With GGA-PBEsol, we obtain for CaZnSn (101̄0) in P6₃mc (4.0 Å thick) an electron work function of 3.57 eV. With r2SCAN+rVV10, we obtain for ordered BeSn₀.₅Si₀.₅P₂ (100) in I4̄ (13.1 Å thick) an ionization energy of 5.19 eV. Calculations on Cr substituting for Sb (3-fold site) in Sb4Te3 in R-3m (1 in 16) with LDA (remark: doubtful: it includes the strain energy of another functional's geometry) yield a substitution energy E_sub of 1.79 eV. Calculations on SrPd2Sb in Pnma with TM yield an electronic DOS in a window of about ±0.4 eV centered on the Fermi energy of 0.334 states/eV per atom. Calculations on Sr₂Pd₂Ga (100) in Immm (4.3 Å thick) with r²SCAN yield a surface energy of 0.70 J/m². Calculations on Sr₂CoCuP₂ in P6̄m2 with MS1 yield an electronic DOS in a window of about ±0.2 eV centered on the Fermi energy of 0.570 states/eV per atom and a spin polarisation of the electronic states near the Fermi level of -67.09 %. Calculations on Ti4P5 in I4/m with rVV10 yield a 589 nm reflectivity of 52.31 %, a real refractive index (589 nm) of 3.587, an optical constant k at λ = 589 nm of 3.007, a real refractive index (193 nm) of 1.459 and an optical constant k at λ = 193 nm of 2.079. With r²SCAN, we obtain for BaCu₂HfSe₄ (001) in I222 (12.7 Å thick) an E_vac − E_CBM of 3.40 eV. With SCAN+rVV10, we obtain for a neutral Te vacancy in Pt2Se3Te in P2/m (24-atom cell) an electronic DOS in a window of about ±0.4 eV centered on the Fermi energy of 0.290 states/eV per atom. With r²SCAN, we obtain for an indium-for-iridium substitution in Ca₂FeIrO₆ in C2/m (1 of 4 replaced) (remark: not the ground state; doubtful) an electronic DOS in a window of about ±0.4 eV centered on the Fermi energy of 0.231 states/eV per atom, a spin polarisation of the electronic states near the Fermi level of 89.79 %, a total spin magnetic moment of the cell of 12 μB and a largest local spin magnetic moment μ_spin of 3.824 μB. With PET-OMat-S (machine-learned potential), we obtain for WCr₂ (001) in I4/mmm (4.4 Å thick) a surface energy of 3.12 J/m². Calculations on LaIrGe in P2₁3 with MS-PBEl (remark: doubtful: it includes the strain energy of another functional's geometry) yield an E_f of -0.86 eV per atom. With r²SCAN, we obtain for a bismuth-for-cadmium substitution (site 2 of 3) in ordered CdS₀.₂Se₀.₈ in I4̄m2 (1 of 15 replaced) a lattice constant a of 4.307 Å, a c lattice constant of 30.94 Å, an average distance from the dopant site to its 4 nearest neighbors of 2.908 Å and a change in average atomic volume of 2.056 %. With r²SCAN, we obtain for Ge substituting for Al (site 1 of 5) in InAl5AsSb5 in P3m1 (1 in 20) (remark: doubtful: the moment doesn't fit the electron count, so bands are partly filled on this k-mesh) a total spin magnetic moment of the cell of 0.556 μB and a largest local spin magnetic moment μ_spin of 0.086 μB. Calculations on an antimony-for-tellurium substitution in KYTe₂ in R3̄m (1 of 14 replaced) with revTPSS (remark: doubtful: it includes the strain energy of another functional's geometry) yield a substitution energy E_sub of 2.38 eV. With vdW-DF2, we obtain for Ta₂CrPd₉ in P4/mmm an electronic DOS in a window of about ±0.4 eV centered on the Fermi energy of 0.560 states/eV per atom, a spin polarisation of the electronic states near the Fermi level of 37.37 % and a largest local spin magnetic moment μ_spin of 3.525 μB. With r²SCAN, we obtain for a molybdenum-for-niobium substitution in NbPt₅Pd₂ in I4/mmm (1 of 5 replaced) a lattice constant a of 3.967 Å, a c lattice constant of 15.63 Å, an average distance from the dopant site to its 12 nearest neighbors of 2.754 Å and a change in average atomic volume of -0.266 %. With HSE06, we obtain for Pd2Sn in Pnma a computed energy gap of 0.00 eV. Measurements on it find a band gap of 0 eV (C37, a metal, no gap). Calculations on In₅Sn (101̄0) in R32 (8.2 Å thick) with HSE06 yield a computed energy gap of 0.00 eV. With HISS, we obtain for a phosphorus-for-nitrogen substitution (next to 2 Nb and 4 Ti) in Ti₃Nb₂C₂N₃ in I4/mmm (1 of 15 replaced) an electronic DOS in a window of about ±0.4 eV centered on the Fermi energy of 0.272 states/eV per atom. Calculations on the neutral gallium self-interstitial in BaGaAlS₄ in P4/nbm (28-site supercell, all Δμ = 0 relative to the elemental phases) with r²SCAN yield a ΔE_f of 2.10 eV. Calculations on a fluorine-for-oxygen substitution (site 1 of 3) in CuB₂SnO₆ in P1̄ (1 of 18 replaced) with DD-RSH-CAM (remark: doubtful) yield a computed widest DOS gap near the Fermi level E_F of 2.668 eV. With r²SCAN, we obtain for the (100) surface of Ti2Ge in P4/nmm (11.0 Å film) a computed energy gap of 0.00 eV. Calculations on AgSb₃ (101̄0) in R3̄m (12.1 Å thick) with r²SCAN yield an average nearest-neighbor distance of 2.780 Å, a separation of the film's two opposite outermost atomic planes of 11.07 Å and a shortest interatomic contact of 2.676 Å.